crystal, system, method, shortest nonbonded Ru···Br distance between adsorbate Ru and surface Br [Å], largest-magnitude change in Ru-C bond length on adsorption (signed) [Å]
"RuCp2 adsorbed on Si(100)-(2×1), with one Br on each dimer atom", "coverage 0.85 per nm², intact", r2SCAN+rVV10, 3.99, 0.011